formula & case & functional & remark & piezoelectric coefficient e$_{31}$ [C/m²] & piezoelectric coefficient e$_{32}$ [C/m²] & piezoelectric coefficient e$_{15}$ [C/m²] & piezoelectric coefficient e$_{24}$ [C/m²] \\
\hline
polar orthorhombic (Pca21) Hf0.5Zr0.5O2 with Ho on 18.8% of the cation sites and compensating vacancies on 4.69% of the O sites & stress-free, one quasi-random Hf13Zr13Ho6O61 cell, single domain, axis 1 the long one and 3 along the polarization as counted from fluorite & GGA-PBEsol & not checked against measurements; the polar phase is strongly distorted; a more distorted form of the stress-free polar phase is lower & 0.61 & -0.27 & 0.23 & 0.34 \\